Computed values

[RPBE] an As dangling bond (backed by two Ga and one In) near the interface of Al2O3 on In0.5Ga0.5As(110), 1.0 Å into the In0.5Ga0.5As from interface 1, the upper (110) face of In0.5Ga0.5As against Al2O3, total charge 0, reaction: As• + H2O → As-OH + H (remark: one path at one site in one model; the released atom ends up bonded, not free; an end point may not be fully relaxed; the path dips below its start; not checked against measurements): initial-state energy relative to the isolated neutral dangling bond and gas-phase H2O = 1.04 eV